Calculated properties

* TiPtAl (P63/mmc): EAM (force field) average volume per atom 16.5 Å^3/atom